Computed values

Compound, Space group, Case, Functional, Substitution energy [eV]
BaNi2Al9, "P6/mmm, no. 191", "Zn atom occupying a Ni lattice site, substitution level 1/4", MACE-MPA-0 (machine-learned potential), 2.5
AgNi2AsO6, "R3, no. 146", "Pb atom occupying an Ag lattice site, substitution level 1/4", r2SCAN+rVV10, -1.9